First-principles data

Compound & Space group & Case & Theory & Remark & Result \\
\hline
Cr2SbTe & P-6m2 & (11-20) surface, 6.0 Å film & r²SCAN & doubtful: it includes the strain energy of another functional's geometry & surface energy 0.8 J/m2 \\
Ba2TiNbO6 (barium titanium niobium oxide) & P4/mmm, no. 123 & - & r²SCAN & - & unit cell dimension a 5.722 Å; cell length c 4.059 Å \\
lithium iron arsenide & P4/nmm, no. 129 & (100) face, 7.6-Å-thick slab & GGA-PBEsol & - & magnetic moment 0.6 μ_B/atom \\
calcium fluoride & Fm-3m, no. 225 & oxygen incorporated on the fluorine sublattice, on 1 of 16 sublattice sites & GGA-PBEsol & - & substitution energy 4.6 eV \\